DFT results

When the etch step (*O)SiF3 + MeOH(g) → *OH + SiF3(OCH3)(g) (MeOH breaking the last Si-O back bond; once the site has reacted with 2 HF) on α-cristobalite SiO2 cut along the (101) plane and hydroxylated to 4.9 Q³ Si–OH groups per nm² (1.63 nm² surface cell) is calculated with r2SCAN+rVV10 (remark: the saddle covers only a later part of the step), the Si-O distance at the transition state (a bond that the reaction forms) is 1.77 Å, the O-H distance at the transition state (a bond that the reaction forms) is 1.17 Å, the O-H distance at the transition state (a bond that the reaction breaks) is 1.27 Å, the Si-O distance at the transition state (a bond that the reaction breaks) is 2.00 Å and the lower bound on the transition state's imaginary frequency is 813 cm-1.